Relaxed structures from a DFT study of the etch step (*N)2SiF2 + HF(g) + HF(g) → (*N)SiF3 + *NH + HF(g) (HF breaking the Si-N back bond, with a second HF as the proton's relay; once the site has reacted with 1 HF; the site also has a dative bond to *NH) on amorphous Si3N4 with 4.3 NH2 and 4.3 NH per nm²

They can include metastable forms, forms that only their symmetry keeps from distorting, and reference structures, such as a clean host or a free molecule. Many lattices were held, and may come from another functional. Learned potentials proposed many of the starting structures, and made any amorphous part.

A slab (4 F, 29 H, 45 N and 31 Si atoms), relaxed in r2SCAN+rVV10 with the first 39 atoms held:
109
Lattice="10.7284 0 0 0.5929 10.8538 0 0 0 25" pbc="T T F"
H 2.188 4.547 6
H 5.754 2.33 6.18
H 10.494 4.261 6.169
H 3.997 7.335 6.398
H 6.981 8.052 6.418
H 3.483 2.948 6.589
H 6.258 10.457 6.727
H 5.228 4.859 6.786
Si 1.007 4.577 6.898
H 1.956 8.568 7.009
H 10.335 1.802 7.179
N 3.734 6.919 7.282
Si 5.192 1.868 7.478
N 3.711 2.662 7.536
N 8.811 6.255 7.483
H 2.967 10.382 7.474
N 5.474 0.144 7.553
H 8.732 0.884 7.606
H 11.187 8.916 7.608
N 0.959 6.191 7.706
Si 7.428 7.49 7.714
N 8.138 0.096 7.828
Si 4.791 5.75 7.882
Si 2.231 7.385 7.867
N 10.335 8.554 8.019
N 1.193 3.546 8.275
Si 10.277 6.88 8.401
N 3.258 10.443 8.433
Si 10.619 2.415 8.501
N 6.178 6.616 8.522
Si 6.697 0.455 8.707
N 6.376 2.136 8.839
Si 2.889 3.427 8.774
Si 9.291 9.658 8.783
Si 8.696 4.95 8.914
N 7.897 8.588 8.904
N 9.094 3.269 8.985
N 3.942 4.813 9.137
N 2.371 7.853 9.543
Si 2.235 0.794 9.62
N 0.515 1.146 9.575
Si 3.456 9.257 9.632
Si 7.512 3.058 9.753
N 9.813 5.931 9.774
N 7.262 4.741 9.876
N 3.078 2.243 10.011
N 4.947 8.632 10.024
Si 6.608 8.894 10.029
Si 6.406 6.203 10.222
N 7.036 10.525 10.332
N 9.581 10.626 10.324
Si 3.929 5.047 10.84
N 3.326 10.535 10.814
Si 10.492 0.303 10.932
Si 1.955 7.06 11.087
N 7.013 7.584 11.091
N 4.989 6.264 11.22
N 2.312 5.349 11.273
N 8 2.752 11.485
Si 10.054 5.783 11.454
Si 8.337 10.342 11.479
N 4.603 3.73 11.637
Si 4.668 7.906 11.629
N 0.885 9.702 11.635
Si 3.61 2.41 11.681
N 11.086 7.108 11.662
H 7.664 1.864 11.929
N 10.63 4.197 11.867
H 7.432 3.476 12.03
N 2.984 7.976 12.162
N 10.46 1.382 12.311
N 8.885 8.913 12.328
Si 4.169 10.587 12.303
N 4.517 1.139 12.404
Si 9.65 2.899 12.382
H 5.25 4.001 12.39
Si 10.551 8.573 12.383
Si 1.545 4.293 12.454
N 8.79 6.105 12.535
N 2.166 2.656 12.6
Si 7.875 7.533 12.57
N 5.203 9.24 12.612
N 7.308 0.503 12.827
H 8.226 5.335 12.898
Si 2.013 9.292 12.895
F 6.706 4.518 12.989
Si 1.238 1.359 13.338
N 2.813 10.732 13.386
Si 5.799 1 13.482
H 7.997 0.384 13.572
H 5.377 9.013 13.586
N 0.721 8.709 13.871
N 9.174 3.215 13.989
N 1.665 5.044 13.984
N 7.01 7.594 14.041
H 2.173 5.914 14.052
F 6.074 2.35 14.26
H 9.283 4.169 14.316
H 8.329 2.837 14.399
H 6.804 4.676 14.378
H 0.777 7.961 14.549
H 6.979 6.749 14.608
H 7.171 8.399 14.632
F 5.446 0.004 14.675
H 1.822 4.461 14.795
N 0.812 1.656 14.943
H 10.69 2.147 15.179
F 7.003 4.926 15.31
H 1.208 1.101 15.684

A slab (4 F, 29 H, 45 N and 31 Si atoms), relaxed in r2SCAN+rVV10 with the first 39 atoms held:
109
Lattice="10.7284 0 0 0.5929 10.8538 0 0 0 25" pbc="T T F"
H 2.188 4.547 6
H 5.754 2.33 6.18
H 10.494 4.261 6.169
H 3.997 7.335 6.398
H 6.981 8.052 6.418
H 3.483 2.948 6.589
H 6.258 10.457 6.727
H 5.228 4.859 6.786
Si 1.007 4.577 6.898
H 1.956 8.568 7.009
H 10.335 1.802 7.179
N 3.734 6.919 7.282
Si 5.192 1.868 7.478
N 3.711 2.662 7.536
N 8.811 6.255 7.483
H 2.967 10.382 7.474
N 5.474 0.144 7.553
H 8.732 0.884 7.606
H 11.187 8.916 7.608
N 0.959 6.191 7.706
Si 7.428 7.49 7.714
N 8.138 0.096 7.828
Si 4.791 5.75 7.882
Si 2.231 7.385 7.867
N 10.335 8.554 8.019
N 1.193 3.546 8.275
Si 10.277 6.88 8.401
N 3.258 10.443 8.433
Si 10.619 2.415 8.501
N 6.178 6.616 8.522
Si 6.697 0.455 8.707
N 6.376 2.136 8.839
Si 2.889 3.427 8.774
Si 9.291 9.658 8.783
Si 8.696 4.95 8.914
N 7.897 8.588 8.904
N 9.094 3.269 8.985
N 3.942 4.813 9.137
N 2.371 7.853 9.543
Si 2.249 0.793 9.633
N 0.519 1.151 9.579
Si 3.466 9.262 9.637
Si 7.509 3.055 9.735
N 9.811 5.931 9.779
N 7.255 4.734 9.867
N 3.093 2.247 10.008
N 4.948 8.609 10.028
Si 6.609 8.889 10.029
Si 6.414 6.206 10.218
N 7.02 10.521 10.316
N 9.556 10.642 10.337
Si 3.935 5.071 10.833
N 3.364 10.538 10.822
Si 10.477 0.314 10.927
Si 1.938 7.074 11.091
N 7.065 7.569 11.059
N 2.32 5.368 11.271
N 5.014 6.269 11.258
N 7.994 2.736 11.476
Si 10.049 5.771 11.454
Si 8.294 10.36 11.496
N 4.652 3.755 11.604
Si 4.639 7.917 11.639
N 0.881 9.708 11.605
Si 3.686 2.39 11.666
N 11.069 7.108 11.689
H 7.637 1.84 11.947
N 10.649 4.198 11.896
H 7.437 3.453 11.96
N 2.966 7.986 12.164
N 10.475 1.399 12.316
N 8.868 8.913 12.345
Si 4.248 10.635 12.321
N 4.607 1.161 12.383
Si 9.636 2.911 12.393
Si 10.543 8.598 12.386
H 5.058 3.998 12.5
Si 1.574 4.306 12.456
N 8.691 6.01 12.468
Si 7.877 7.503 12.55
N 2.234 2.69 12.596
N 5.216 9.222 12.613
N 7.279 0.53 12.822
Si 2.024 9.341 12.865
Si 1.277 1.41 13.284
H 8.691 5.389 13.278
N 2.824 10.773 13.355
H 8.003 0.417 13.531
H 5.402 9.037 13.591
Si 5.873 1.17 13.693
F 5.862 2.803 13.809
N 8.937 3.358 13.885
N 0.728 8.777 13.859
N 1.703 5.092 13.969
H 2.183 5.979 14.026
N 7.047 7.52 14.045
H 8.144 2.875 14.288
F 4.978 0.176 14.62
H 9.597 3.569 14.624
H 6.944 6.664 14.571
H 0.791 8.068 14.577
H 7.171 8.307 14.667
N 0.758 1.924 14.838
H 1.792 4.552 14.816
F 6.938 1.251 15.092
H 10.662 1.466 15.208
H 1.477 1.912 15.553
H 7.147 2.453 16.115
F 7.44 3.221 16.583

A slab (4 F, 29 H, 45 N and 31 Si atoms), relaxed in r2SCAN+rVV10 with the first 39 atoms held:
109
Lattice="10.7284 0 0 0.5929 10.8538 0 0 0 25" pbc="T T F"
H 2.188 4.547 6
H 5.754 2.33 6.18
H 10.494 4.261 6.169
H 3.997 7.335 6.398
H 6.981 8.052 6.418
H 3.483 2.948 6.589
H 6.258 10.457 6.727
H 5.228 4.859 6.786
Si 1.007 4.577 6.898
H 1.956 8.568 7.009
H 10.335 1.802 7.179
N 3.734 6.919 7.282
Si 5.192 1.868 7.478
N 3.711 2.662 7.536
N 8.811 6.255 7.483
H 2.967 10.382 7.474
N 5.474 0.144 7.553
H 8.732 0.884 7.606
H 11.187 8.916 7.608
N 0.959 6.191 7.706
Si 7.428 7.49 7.714
N 8.138 0.096 7.828
Si 4.791 5.75 7.882
Si 2.231 7.385 7.867
N 10.335 8.554 8.019
N 1.193 3.546 8.275
Si 10.277 6.88 8.401
N 3.258 10.443 8.433
Si 10.619 2.415 8.501
N 6.178 6.616 8.522
Si 6.697 0.455 8.707
N 6.376 2.136 8.839
Si 2.889 3.427 8.774
Si 9.291 9.658 8.783
Si 8.696 4.95 8.914
N 7.897 8.588 8.904
N 9.094 3.269 8.985
N 3.942 4.813 9.137
N 2.371 7.853 9.543
Si 2.257 0.789 9.616
N 0.543 1.155 9.561
Si 3.492 9.262 9.637
Si 7.508 3.025 9.824
N 9.802 5.954 9.783
N 7.26 4.741 9.872
N 3.048 2.282 10.006
N 4.983 8.621 9.975
Si 6.633 8.937 10.037
Si 6.421 6.208 10.219
N 7.084 10.546 10.349
N 9.618 10.59 10.287
Si 3.923 5.085 10.805
N 3.449 10.57 10.809
Si 10.491 0.31 10.883
Si 2.014 7.042 11.08
N 4.995 6.261 11.217
N 6.934 7.625 11.156
N 2.315 5.304 11.262
N 7.686 2.548 11.501
Si 10.04 5.754 11.452
N 0.979 9.716 11.549
Si 8.402 10.367 11.506
Si 4.781 7.95 11.618
Si 3.496 2.402 11.658
N 0.434 7.037 11.703
N 4.546 3.774 11.812
N 10.51 4.134 11.876
N 3.066 7.987 12.118
N 4.704 1.37 12.219
N 9.02 8.816 12.173
N 10.405 1.374 12.266
Si 10.668 8.56 12.284
Si 4.42 10.767 12.274
Si 6.135 2.846 12.446
Si 9.374 2.819 12.351
Si 1.431 4.3 12.433
N 8.744 6.062 12.496
Si 7.953 7.545 12.544
N 2.108 2.701 12.611
N 5.232 9.311 12.611
H 4.376 4.239 12.718
Si 2.181 9.383 12.754
F 6.528 4.378 12.947
N 7.47 0.094 13.044
H 8.48 5.314 13.132
Si 1.19 1.374 13.23
N 2.319 0 13.288
H 6.854 0.816 13.352
H 5.919 9.222 13.354
N 0.862 8.784 13.804
H 8.654 10.617 13.799
N 8.94 3.241 13.931
N 1.741 5.093 13.908
H 1.881 6.091 13.881
F 6.219 2.344 13.99
N 7.161 7.768 14.048
H 8.203 2.781 14.444
H 1.003 7.989 14.421
H 6.734 6.964 14.492
H 9.607 3.676 14.557
H 10.77 9.699 14.609
H 7.661 8.317 14.736
H 1.334 4.782 14.786
N 0.706 1.603 14.903
H 10.579 1.07 15.094
F 10.104 10.282 15.135
H 1.426 1.2 15.5
H 0.46 2.891 15.523
F 0.251 3.797 15.967

A slab (4 F, 29 H, 45 N and 31 Si atoms), relaxed in r2SCAN+rVV10 with the first 39 atoms held:
109
Lattice="10.7284 0 0 0.5929 10.8538 0 0 0 25" pbc="T T F"
H 2.188 4.547 6
H 5.754 2.33 6.18
H 10.494 4.261 6.169
H 3.997 7.335 6.398
H 6.981 8.052 6.418
H 3.483 2.948 6.589
H 6.258 10.457 6.727
H 5.228 4.859 6.786
Si 1.007 4.577 6.898
H 1.956 8.568 7.009
H 10.335 1.802 7.179
N 3.734 6.919 7.282
Si 5.192 1.868 7.478
N 3.711 2.662 7.536
N 8.811 6.255 7.483
H 2.967 10.382 7.474
N 5.474 0.144 7.553
H 8.732 0.884 7.606
H 11.187 8.916 7.608
N 0.959 6.191 7.706
Si 7.428 7.49 7.714
N 8.138 0.096 7.828
Si 4.791 5.75 7.882
Si 2.231 7.385 7.867
N 10.335 8.554 8.019
N 1.193 3.546 8.275
Si 10.277 6.88 8.401
N 3.258 10.443 8.433
Si 10.619 2.415 8.501
N 6.178 6.616 8.522
Si 6.697 0.455 8.707
N 6.376 2.136 8.839
Si 2.889 3.427 8.774
Si 9.291 9.658 8.783
Si 8.696 4.95 8.914
N 7.897 8.588 8.904
N 9.094 3.269 8.985
N 3.942 4.813 9.137
N 2.371 7.853 9.543
Si 2.267 0.793 9.613
N 0.554 1.154 9.552
Si 3.493 9.263 9.641
Si 7.509 3.022 9.822
N 9.796 5.965 9.777
N 7.268 4.743 9.888
N 3.055 2.286 10.006
N 4.99 8.626 9.97
Si 6.637 8.944 10.04
Si 6.417 6.21 10.217
N 9.637 10.588 10.278
N 7.101 10.549 10.355
Si 3.921 5.08 10.809
N 3.463 10.58 10.808
Si 10.513 0.302 10.875
Si 2.025 7.031 11.099
N 4.993 6.262 11.215
N 6.923 7.63 11.168
N 2.32 5.288 11.299
Si 10.026 5.754 11.437
N 7.689 2.511 11.487
N 0.995 9.708 11.542
Si 8.432 10.371 11.501
Si 4.794 7.956 11.614
Si 3.501 2.42 11.656
N 0.438 7.011 11.727
N 4.577 3.774 11.803
N 10.474 4.122 11.812
N 3.083 7.998 12.107
N 4.717 1.382 12.211
N 10.439 1.371 12.25
N 9.047 8.805 12.151
Si 9.392 2.785 12.323
Si 10.694 8.553 12.289
Si 4.429 10.774 12.277
Si 6.126 2.769 12.439
Si 1.373 4.278 12.444
N 8.75 6.072 12.515
Si 7.962 7.567 12.542
N 2.127 2.724 12.62
N 5.246 9.322 12.606
H 4.434 4.245 12.707
Si 2.197 9.385 12.752
H 8.22 5.286 12.877
F 6.569 4.306 12.968
N 7.565 0.093 13.052
N 2.332 0.005 13.289
Si 1.218 1.379 13.259
H 5.939 9.237 13.346
H 6.997 0.835 13.405
N 0.898 8.764 13.799
H 8.72 10.542 13.793
F 6.257 2.278 13.987
N 9.071 3.117 13.972
N 1.363 4.947 14.001
N 7.196 7.84 14.05
H 9.273 4.054 14.294
H 0.726 5.675 14.281
H 8.251 2.75 14.435
H 1.102 7.946 14.366
H 6.698 7.09 14.511
H 7.73 8.372 14.726
H 10.721 9.614 14.672
H 1.838 4.497 14.78
N 0.789 1.647 14.917
H 10.607 2.112 14.989
F 10.013 10.095 15.202
H 0.739 0.78 15.444
H 1.847 2.557 15.589
F 2.506 3.21 15.956

A slab (4 F, 29 H, 45 N and 31 Si atoms), relaxed in r2SCAN+rVV10 with the first 39 atoms held:
109
Lattice="10.7284 0 0 0.5929 10.8538 0 0 0 25" pbc="T T F"
H 2.188 4.547 6
H 5.754 2.33 6.18
H 10.494 4.261 6.169
H 3.997 7.335 6.398
H 6.981 8.052 6.418
H 3.483 2.948 6.589
H 6.258 10.457 6.727
H 5.228 4.859 6.786
Si 1.007 4.577 6.898
H 1.956 8.568 7.009
H 10.335 1.802 7.179
N 3.734 6.919 7.282
Si 5.192 1.868 7.478
N 3.711 2.662 7.536
N 8.811 6.255 7.483
H 2.967 10.382 7.474
N 5.474 0.144 7.553
H 8.732 0.884 7.606
H 11.187 8.916 7.608
N 0.959 6.191 7.706
Si 7.428 7.49 7.714
N 8.138 0.096 7.828
Si 4.791 5.75 7.882
Si 2.231 7.385 7.867
N 10.335 8.554 8.019
N 1.193 3.546 8.275
Si 10.277 6.88 8.401
N 3.258 10.443 8.433
Si 10.619 2.415 8.501
N 6.178 6.616 8.522
Si 6.697 0.455 8.707
N 6.376 2.136 8.839
Si 2.889 3.427 8.774
Si 9.291 9.658 8.783
Si 8.696 4.95 8.914
N 7.897 8.588 8.904
N 9.094 3.269 8.985
N 3.942 4.813 9.137
N 2.371 7.853 9.543
Si 2.266 0.794 9.612
N 0.55 1.153 9.559
Si 3.488 9.264 9.643
Si 7.508 3.026 9.817
N 9.808 5.953 9.779
N 7.266 4.745 9.883
N 3.05 2.291 10.011
N 4.985 8.626 9.968
Si 6.633 8.942 10.036
Si 6.416 6.212 10.214
N 7.094 10.548 10.349
N 9.629 10.583 10.285
Si 3.916 5.091 10.808
N 3.468 10.587 10.803
Si 10.516 0.272 10.874
Si 2.002 7.06 11.102
N 4.994 6.263 11.216
N 6.928 7.627 11.154
N 2.31 5.308 11.287
Si 10.031 5.762 11.449
N 7.693 2.532 11.486
N 1.008 9.68 11.523
Si 8.42 10.362 11.503
Si 4.782 7.957 11.609
Si 3.505 2.417 11.659
N 0.422 7.032 11.745
N 4.566 3.783 11.817
N 10.479 4.12 11.843
N 3.082 8 12.113
N 4.72 1.382 12.212
N 9.024 8.815 12.176
N 10.429 1.348 12.256
Si 9.391 2.772 12.318
Si 4.432 10.771 12.265
Si 6.135 2.794 12.443
Si 1.398 4.288 12.421
Si 10.678 8.58 12.353
N 8.74 6.068 12.508
Si 7.947 7.562 12.542
N 2.116 2.711 12.619
N 5.259 9.325 12.592
H 4.409 4.255 12.719
H 8.154 5.289 12.788
Si 2.18 9.381 12.787
N 7.562 0.173 13.028
F 6.588 4.338 12.95
Si 1.21 1.352 13.216
N 2.344 0.011 13.286
H 6.772 0.719 13.31
H 5.894 9.192 13.378
N 0.876 8.859 13.791
H 8.495 10.47 13.806
N 1.605 5.05 13.945
F 6.21 2.339 14.001
N 9.084 3.076 13.991
H 1.414 6.044 13.994
N 7.131 7.787 14.034
H 8.964 4.053 14.234
H 8.343 2.536 14.425
H 6.613 7.009 14.422
H 0.873 8.397 14.687
H 1.281 4.59 14.784
H 7.691 8.23 14.757
N 0.679 1.604 14.878
H 10.649 2.307 14.888
H 0.137 0.576 15.516
H 1.441 1.891 15.488
F 9.011 9.559 15.462
H 9.84 10.012 15.75
F 10.997 10.67 16.185

A slab (4 F, 29 H, 45 N and 31 Si atoms), relaxed in r2SCAN+rVV10 with the first 39 atoms held:
109
Lattice="10.7284 0 0 0.5929 10.8538 0 0 0 25" pbc="T T F"
H 2.188 4.547 6
H 5.754 2.33 6.18
H 10.494 4.261 6.169
H 3.997 7.335 6.398
H 6.981 8.052 6.418
H 3.483 2.948 6.589
H 6.258 10.457 6.727
H 5.228 4.859 6.786
Si 1.007 4.577 6.898
H 1.956 8.568 7.009
H 10.335 1.802 7.179
N 3.734 6.919 7.282
Si 5.192 1.868 7.478
N 3.711 2.662 7.536
N 8.811 6.255 7.483
H 2.967 10.382 7.474
N 5.474 0.144 7.553
H 8.732 0.884 7.606
H 11.187 8.916 7.608
N 0.959 6.191 7.706
Si 7.428 7.49 7.714
N 8.138 0.096 7.828
Si 4.791 5.75 7.882
Si 2.231 7.385 7.867
N 10.335 8.554 8.019
N 1.193 3.546 8.275
Si 10.277 6.88 8.401
N 3.258 10.443 8.433
Si 10.619 2.415 8.501
N 6.178 6.616 8.522
Si 6.697 0.455 8.707
N 6.376 2.136 8.839
Si 2.889 3.427 8.774
Si 9.291 9.658 8.783
Si 8.696 4.95 8.914
N 7.897 8.588 8.904
N 9.094 3.269 8.985
N 3.942 4.813 9.137
N 2.371 7.853 9.543
Si 2.246 0.796 9.612
N 0.53 1.143 9.562
Si 3.457 9.256 9.634
Si 7.522 3.042 9.785
N 9.806 5.94 9.789
N 7.254 4.739 9.862
N 3.087 2.248 10.01
N 4.953 8.651 10.043
Si 6.619 8.913 10.033
Si 6.414 6.201 10.218
N 7.055 10.542 10.333
N 9.609 10.592 10.309
Si 3.939 5.045 10.839
N 3.318 10.538 10.814
Si 10.518 0.258 10.9
Si 1.955 7.042 11.099
N 7 7.598 11.091
N 4.997 6.263 11.225
N 2.312 5.322 11.278
N 8.061 2.579 11.37
Si 10.008 5.759 11.467
Si 8.359 10.399 11.482
Si 4.682 7.907 11.64
N 0.903 9.654 11.604
Si 3.64 2.424 11.656
N 4.657 3.743 11.655
N 11.091 7.05 11.73
N 10.567 4.171 11.935
H 7.313 2.729 12.044
Si 9.57 2.788 12.214
N 2.991 7.969 12.162
N 10.53 1.351 12.274
N 8.9 8.908 12.292
Si 4.173 10.591 12.296
N 4.52 1.138 12.362
Si 10.551 8.558 12.373
Si 1.504 4.284 12.456
N 8.687 6.063 12.495
N 2.217 2.696 12.607
H 4.961 4.07 12.581
Si 7.868 7.551 12.555
N 5.192 9.243 12.648
N 7.288 0.351 12.944
Si 2.023 9.289 12.876
Si 1.279 1.393 13.281
H 8.477 5.472 13.301
Si 5.822 1.071 13.42
N 2.804 10.744 13.376
H 5.312 9.016 13.63
H 8.269 10.658 13.708
F 6.163 2.554 13.884
N 8.973 2.884 13.939
N 0.715 8.757 13.87
H 8.411 2.044 14.084
N 1.541 4.907 14.062
N 7.063 7.61 14.056
H 1.058 5.787 14.197
H 8.362 3.71 14.255
F 5.115 4.98 14.263
H 2.482 4.997 14.441
H 9.815 2.764 14.539
H 6.092 4.871 14.46
H 7.073 6.751 14.6
H 0.769 8.074 14.612
H 7.155 8.423 14.646
F 7.457 4.838 14.668
F 5.413 0.326 14.77
N 0.779 1.88 14.863
H 1.319 2.649 15.246
H 0.696 1.137 15.546

A slab (3 F, 28 H, 45 N and 31 Si atoms), relaxed in r2SCAN+rVV10 with the first 39 atoms held:
107
Lattice="10.7284 0 0 0.5929 10.8538 0 0 0 25" pbc="T T F"
H 2.188 4.547 6
H 5.754 2.33 6.18
H 10.494 4.261 6.169
H 3.997 7.335 6.398
H 6.981 8.052 6.418
H 3.483 2.948 6.589
H 6.258 10.457 6.727
H 5.228 4.859 6.786
Si 1.007 4.577 6.898
H 1.956 8.568 7.009
H 10.335 1.802 7.179
N 3.734 6.919 7.282
Si 5.192 1.868 7.478
N 3.711 2.662 7.536
N 8.811 6.255 7.483
H 2.967 10.382 7.474
N 5.474 0.144 7.553
H 8.732 0.884 7.606
H 11.187 8.916 7.608
N 0.959 6.191 7.706
Si 7.428 7.49 7.714
N 8.138 0.096 7.828
Si 4.791 5.75 7.882
Si 2.231 7.385 7.867
N 10.335 8.554 8.019
N 1.193 3.546 8.275
Si 10.277 6.88 8.401
N 3.258 10.443 8.433
Si 10.619 2.415 8.501
N 6.178 6.616 8.522
Si 6.697 0.455 8.707
N 6.376 2.136 8.839
Si 2.889 3.427 8.774
Si 9.291 9.658 8.783
Si 8.696 4.95 8.914
N 7.897 8.588 8.904
N 9.094 3.269 8.985
N 3.942 4.813 9.137
N 2.371 7.853 9.543
Si 2.251 0.793 9.634
N 0.52 1.152 9.579
Si 3.466 9.263 9.638
Si 7.509 3.055 9.738
N 9.813 5.929 9.78
N 7.256 4.735 9.868
N 3.091 2.249 10.009
N 4.948 8.607 10.027
Si 6.608 8.889 10.027
Si 6.413 6.205 10.217
N 7.019 10.519 10.313
N 9.558 10.64 10.335
Si 3.934 5.072 10.832
N 3.368 10.539 10.824
Si 10.478 0.313 10.924
Si 1.938 7.073 11.09
N 7.065 7.568 11.058
N 2.319 5.367 11.273
N 5.014 6.269 11.26
N 7.996 2.737 11.479
Si 10.048 5.77 11.455
Si 8.293 10.361 11.493
N 4.653 3.757 11.597
Si 4.64 7.918 11.638
N 0.883 9.707 11.601
Si 3.693 2.39 11.667
N 11.068 7.106 11.691
H 7.64 1.834 11.95
N 10.642 4.197 11.905
H 7.436 3.447 11.97
N 2.967 7.983 12.164
N 10.48 1.396 12.316
N 8.87 8.913 12.344
Si 4.26 10.641 12.323
N 4.614 1.167 12.392
Si 9.633 2.904 12.398
Si 10.546 8.599 12.383
H 5.07 3.993 12.489
Si 1.571 4.306 12.455
N 8.688 6.007 12.469
Si 7.879 7.505 12.545
N 2.237 2.695 12.597
N 5.218 9.222 12.611
N 7.285 0.536 12.809
Si 2.029 9.342 12.858
Si 1.285 1.41 13.278
H 8.692 5.396 13.285
N 2.828 10.773 13.353
H 8.007 0.417 13.52
H 5.42 9.045 13.587
Si 5.9 1.196 13.719
F 5.848 2.837 13.785
N 8.944 3.323 13.911
N 0.733 8.775 13.856
N 1.688 5.102 13.968
H 2.203 5.97 14.017
N 7.052 7.525 14.043
H 8.215 2.753 14.338
F 4.993 0.189 14.627
H 9.652 3.522 14.61
H 6.918 6.666 14.555
H 0.803 8.048 14.555
H 7.174 8.308 14.669
N 0.777 1.917 14.844
H 1.771 4.56 14.814
F 6.956 1.308 15.052
H 10.713 1.411 15.224
H 1.521 1.897 15.534

A slab (4 F, 29 H, 45 N and 31 Si atoms), relaxed in r2SCAN+rVV10 with the first 39 atoms held:
109
Lattice="10.7284 0 0 0.5929 10.8538 0 0 0 25" pbc="T T F"
H 2.188 4.547 6
H 5.754 2.33 6.18
H 10.494 4.261 6.169
H 3.997 7.335 6.398
H 6.981 8.052 6.418
H 3.483 2.948 6.589
H 6.258 10.457 6.727
H 5.228 4.859 6.786
Si 1.007 4.577 6.898
H 1.956 8.568 7.009
H 10.335 1.802 7.179
N 3.734 6.919 7.282
Si 5.192 1.868 7.478
N 3.711 2.662 7.536
N 8.811 6.255 7.483
H 2.967 10.382 7.474
N 5.474 0.144 7.553
H 8.732 0.884 7.606
H 11.187 8.916 7.608
N 0.959 6.191 7.706
Si 7.428 7.49 7.714
N 8.138 0.096 7.828
Si 4.791 5.75 7.882
Si 2.231 7.385 7.867
N 10.335 8.554 8.019
N 1.193 3.546 8.275
Si 10.277 6.88 8.401
N 3.258 10.443 8.433
Si 10.619 2.415 8.501
N 6.178 6.616 8.522
Si 6.697 0.455 8.707
N 6.376 2.136 8.839
Si 2.889 3.427 8.774
Si 9.291 9.658 8.783
Si 8.696 4.95 8.914
N 7.897 8.588 8.904
N 9.094 3.269 8.985
N 3.942 4.813 9.137
N 2.371 7.853 9.543
Si 2.248 0.788 9.629
N 0.529 1.157 9.573
Si 3.468 9.264 9.643
Si 7.505 3.047 9.789
N 9.788 5.966 9.786
N 7.249 4.761 9.855
N 3.073 2.267 10.008
N 4.968 8.637 10.004
Si 6.619 8.932 10.018
Si 6.406 6.234 10.21
N 7.074 10.539 10.32
N 9.605 10.609 10.294
Si 4.001 5.008 10.842
N 3.319 10.524 10.824
Si 10.497 0.283 10.904
Si 2.039 7.055 11.096
N 6.95 7.627 11.149
N 4.983 6.274 11.202
N 2.381 5.292 11.324
Si 10.049 5.786 11.442
N 7.742 2.729 11.509
Si 8.379 10.351 11.484
Si 4.757 7.948 11.648
N 0.911 9.672 11.587
Si 3.669 2.337 11.658
N 4.732 3.705 11.745
N 0.455 7.024 11.714
N 10.5 4.133 11.811
Si 1.424 4.19 12.24
N 3.048 7.997 12.155
N 8.962 8.841 12.218
N 4.575 1.167 12.332
N 10.417 1.387 12.277
Si 9.386 2.818 12.321
Si 4.231 10.686 12.326
Si 6.338 3.359 12.388
Si 10.607 8.537 12.357
N 2.189 2.712 12.564
N 8.87 6.139 12.606
Si 7.914 7.538 12.582
N 5.153 9.257 12.728
Si 2.063 9.337 12.843
H 6.107 9.602 12.833
N 7.251 0.209 12.907
H 6.41 0.781 12.931
F 6.684 4.84 12.875
Si 1.213 1.414 13.242
H 4.361 4.369 13.189
H 8.592 5.362 13.196
N 2.778 10.805 13.354
F 6.2 2.689 13.826
N 0.771 8.746 13.839
H 8.196 10.758 13.8
N 8.947 3.27 13.923
N 1.35 4.971 13.956
H 0.692 5.751 13.98
F 4.145 4.775 14.075
N 7.113 7.574 14.083
H 2.282 5.3 14.224
H 6.297 8.147 14.248
H 8.163 2.789 14.347
H 9.738 3.208 14.557
H 1.066 4.239 14.622
H 7.022 6.688 14.56
H 0.836 8.115 14.624
N 0.772 2.006 14.815
H 0.098 1.419 15.297
H 3.712 3.724 15.26
H 1.593 2.093 15.412
F 3.18 3.363 15.95
